Calculated properties

BaPdZn₂ (R3̄m) by optB88-vdW => lowest zone-centre optic mode frequency (negative when imaginary) 50.49 cm^-1
HfZr₄ (Immm), +1% biaxial strain in the (010) plane by PET-MAD-S 1.6 (machine-learned potential) => lowest zone-centre optic mode frequency (negative when imaginary) 72.47 cm^-1
TiPd2 (I4/mmm), -2% uniaxial strain along [001] by SOGGA11 => lowest zone-centre optic mode frequency (negative when imaginary) 125.1 cm^-1
AuSbSn₂ (R3̄m) by DFT-PBEsol => lowest zone-centre optic mode frequency (negative when imaginary) 76.26 cm^-1
Cd₄HgSSe₄ (R3m) by Stillinger-Weber (force field) => lowest zone-centre optic mode frequency (negative when imaginary) 36.72 cm^-1
Li₃O₄Ta (C2/m) by DFT-r2SCAN => lowest zone-centre optic mode frequency (negative when imaginary) 100.2 cm^-1, mean electronic dielectric constant ε∞ 3.715, static refractive index n(0) averaged over directions 1.927
L12 CrPt₃, +1.5% biaxial strain in the (001) plane, other dimensions held by BEEF-vdW => lowest zone-centre optic mode frequency (negative when imaginary) 102.7 cm^-1
AgAuPt₂ (P2/m), +2% biaxial strain in the (001) plane by DFT-r2SCAN => lowest zone-centre optic mode frequency (negative when imaginary) 70.82 cm^-1
GePb2Te3 (P-3m1), at 2 GPa by DFT-HSE06 => lowest zone-centre optic mode frequency (negative when imaginary) -28.57 cm^-1
Cd₃Te₄Zn (Amm2), -1.5% uniaxial strain along [100] by DFT-HSE06 => lowest zone-centre optic mode frequency (negative when imaginary) 31.24 cm^-1
Al₃Si₂Sr₃Zn (P6̄2m) by MACE-MPA-0 (machine-learned potential) => lowest zone-centre optic mode frequency (negative when imaginary) 62.90 cm^-1
Al₃RhRu₂ (Cmmm) by DFT-r2SCAN => lowest zone-centre optic mode frequency (negative when imaginary) 133.0 cm^-1
InGa2TeSe2 (P3m1), +3.6% biaxial strain in the (0001) plane by rVV10 => lowest zone-centre optic mode frequency (negative when imaginary) 16.84 cm^-1
chalcopyrite-type GeP₂Zn by DFT-PBEsol => lowest zone-centre optic mode frequency (negative when imaginary) 93.18 cm^-1
rhombohedral Al₄C₃ (R3̄m), +1.12% shear strain between [1-100] and [0001] by DFT-PBEsol => lowest zone-centre optic mode frequency (negative when imaginary) 166.6 cm^-1, mean electronic dielectric constant ε∞ 8.098, static refractive index n(0) averaged over directions 2.846; vs measured: unstrained Al4C3 (hexagonal, R-3m): refractive index 2.7 (at 589 nm)
kesterite Ag₂S₄SiZn by r2SCAN+D3(BJ)-ATM => lowest zone-centre optic mode frequency (negative when imaginary) 29.76 cm^-1, mean electronic dielectric constant ε∞ 5.911, static refractive index n(0) averaged over directions 2.431, birefringence Δn (ne − no) -0.078
Cd₃S₂Te₂Zn (P3m1), at 6 GPa by DFT-HSE06 => lowest zone-centre optic mode frequency (negative when imaginary) 15.75 cm^-1
SrPt3Ga2 (P6/mmm) by DFT-r2SCAN => lowest zone-centre optic mode frequency (negative when imaginary) 51.72 cm^-1
Ga₂InP₃ (Cmc2₁), -2.4% biaxial strain in the (100) plane by DFT-PBEsol => lowest zone-centre optic mode frequency (negative when imaginary) 48.61 cm^-1
La₂O₄SeTeY₂ (Amm2), -1% biaxial strain in the (001) plane by DFT-r2SCAN => lowest zone-centre optic mode frequency (negative when imaginary) 65.14 cm^-1, mean electronic dielectric constant ε∞ 5.924, static refractive index n(0) averaged over directions 2.434
LaPt₂TiZn (I4̄m2) by SevenNet-l3i5 (machine-learned potential) => lowest zone-centre optic mode frequency (negative when imaginary) 51.99 cm^-1
cubic perovskite FeO₃Sr, +4.5% uniaxial strain along [001], other dimensions held by MACE-MPA-0 (machine-learned potential) => lowest zone-centre optic mode frequency (negative when imaginary) 92.50 cm^-1
CNP₂Ti₄ (P3̄m1) by PET-OMAD-S (machine-learned potential) => lowest zone-centre optic mode frequency (negative when imaginary) 165.1 cm^-1
CuNi₂PdSc₄ (R3̄m), +4.5% shear strain between [0001] and [1-100] by PET-OMAD-S (machine-learned potential) => lowest zone-centre optic mode frequency (negative when imaginary) 75.86 cm^-1
antiperovskite OSnSr₃, -2.4% biaxial strain in the (001) plane by N12 => lowest zone-centre optic mode frequency (negative when imaginary) 86.27 cm^-1
AcInS₂ (P2₁/m) by MACE-MPA-0+D3(BJ) (machine-learned potential) (remark: doubtful: it relaxed to a cell whose proportions differ from the given one's by over 8%) => lowest zone-centre optic mode frequency (negative when imaginary) 52.39 cm^-1
PtS2Cl2 (C2/m), +1.6% uniaxial strain along [010] by r2SCAN+D3(BJ) => lowest zone-centre optic mode frequency (negative when imaginary) 103.4 cm^-1
Ag₂Se₃Si (P2₁/c), on the lattice of Ag2SiS3 by DFT-r2SCAN => lowest zone-centre optic mode frequency (negative when imaginary) 17.89 cm^-1
CuIn₃P₂Te₂ (P4̄m2) by DFT-r2SCAN => lowest zone-centre optic mode frequency (negative when imaginary) 44.18 cm^-1
Ba₂NSbSr (P4/mmm), on the lattice of Ba2SrNBi by DFT-PBEsol => lowest zone-centre optic mode frequency (negative when imaginary) -66.10 cm^-1
Cu₂Nb₃ (I4/mmm) by DFT-PBEsol => lowest zone-centre optic mode frequency (negative when imaginary) 105.2 cm^-1, ab-plane electron-phonon resistivity at 300 K 17.56 micro-ohm cm, phonon-limited resistivity along the c axis at 300 K 23.04 micro-ohm cm, electron-phonon interaction constant lambda 0.478, electronic MFP λe (T = 300 K) 6.203 nm
GeTiN2O (I4mm) by AM05 => lowest zone-centre optic mode frequency (negative when imaginary) 192.2 cm^-1